Q: What does PW91 give for Co₃W (P6₃/mmc, #194) (at the lattice parameters of WRu₃)?
A: The DOS near EF (about ±0.2 eV) is 0.898 states/eV per atom, the spin polarization ratio near the Fermi energy is -9.06 % and the largest atomic spin magnetic moment is 0.625 μB.

Task: estimate the DFT (PBEsol) result for B₈N₇P (Pm, #6).
Answer: ΔHf -0.99 eV/atom